First-principles data

compound & space group & theory & remark & ΔHf [eV/atom] \\
\hline
PdGeS2Te & C2/m, no. 12 & OFR2 & doubtful: it includes the strain energy of another functional's geometry & -0.33 \\
CoNiInSb & Pmn2_1, no. 31 & r2SCAN & doubtful: it includes the strain energy of another functional's geometry & 0.01 \\